DFT results

HSE06 hybrid DFT run on Si_Al near the a-Al₂O₃/a-SiO₂ interface, 1.7 Å from interface 2 in a-Al₂O₃, coordinated by 4 O (remark: one site in one model; a metastable level; includes a wider rearrangement of the stack; not converged with the cell's size; an unsure charge correction; this method missed its lab check) finished: thermodynamic transition level ε(0/-1) relative to the valence band maximum of amorphous Al₂O₃ = 3.61 eV, EC − Et (0/-1, a-Al₂O₃) = 1.83 eV, thermodynamic transition level ε(0/-1) relative to the valence band maximum of amorphous SiO₂ = 4.10 eV, EC − Et (0/-1, a-SiO₂) = 3.38 eV